Calculated properties

When Ga4P2SbAs (space group Pm) is calculated with BEEF-vdW, the bulk modulus is 59 GPa.
When ordered HgS0.5Se0.5 (space group I-42d) is calculated with MACE-MPA-0 (machine-learned potential), the bulk modulus is 43 GPa.
We ran hybrid DFT (HSE06) on half-Heusler TiCoAs (space group F-43m) and found that its bulk modulus is 190 GPa.
We ran DFT (PBEsol) on Li4TeSeO8 (space group P2221) and found that its bulk modulus is 76 GPa.
When Sc4Mn4Si3Ge (space group Pm) is calculated with MACE-MPA-0 (machine-learned potential), the bulk modulus is 88 GPa.
We ran MACE-MPA-0 (machine-learned potential) on SrCa3Ag4 (space group P4/mmm) and found that its bulk modulus is 29 GPa.
We ran DFT (PBEsol) on W4Mo3 (space group C2/m) and found that its bulk modulus is 305 GPa.
We ran PET-OMat-S (machine-learned potential) on Fe2PdAl2B2 (space group Cmmm) and found that its bulk modulus is 184 GPa.
We ran HSE12 on Y2S2Te (space group Immm) and found that its bulk modulus is 51 GPa.
We ran DFT (PBEsol) on Pt6Zn8Al (space group R-3) and found that its bulk modulus is 148 GPa.
We ran PET-OMAD-S (machine-learned potential) on Zr4NbC5 (space group R-3m) and found that its bulk modulus is 230 GPa.
When Co2PtNi2 (space group I4/mmm) is calculated with DFT (PBEsol), the bulk modulus is 243 GPa.
We ran HSEsol on La2PoTe (space group P4/mmm) and found that its bulk modulus is 61 GPa.
When Li4Ba2SrCaBi4 (space group C2/m) is calculated with DFT (PBEsol), the bulk modulus is 32 GPa.
When BaLaAu2Sn2 (space group P-3m1) is calculated with DFT (PBEsol), the bulk modulus is 56 GPa.
When ZrPd2Zn2 (space group P4/mbm) is calculated with DFT (PBEsol), the bulk modulus is 153 GPa.